Formula, System, Theory, Result
Sb(OH)(H2O)4²⁺ (aq), "square pyramidal, singlet", B3LYP-D4/C-PCM with 12 explicit outer waters, "mean bond length ⟨Sb–OH⟩ 1.995 Å; mean antimony–oxygen distance for inner-sphere water ligands 2.351 Å; average hydrogen-bond number ⟨NHB⟩ (donor: solute, acceptor: outer waters) 9; mean number of hydrogen bonds donated to the solute by outer-shell water molecules 4"
[Sb(OH)4]- (solvent: water), "sawhorse geometry, spin singlet", B3LYP-D4/C-PCM with 12 explicit outer waters, "mean bond length ⟨Sb–OH⟩ 2.126 Å; average hydrogen-bond number ⟨NHB⟩ (donor: solute, acceptor: outer waters) 3.7; mean number of hydrogen bonds donated to the solute by outer-shell water molecules 6.7"